Computed values

Crystal & Case & Method & Remark & (+1/0) charge transition level above the VBM of monolayer MoS$_2$ [eV] \\
\hline
two-Al-backed O dangling-bond trap near the amorphous Al$_2$O$_3$/single-layer MoS$_2$ interface & 1.2 angstroms inside the Al$_2$O$_3$ (amorphous) from interface 1 & TASK & one site in one model; a metastable level in HSE06; the defect moves or rebonds away from this site; includes a wider rearrangement of the stack; not converged with the cell's size; its depth differs with its charge; the same calculation in HSE06 missed its lab check & 0.51 \\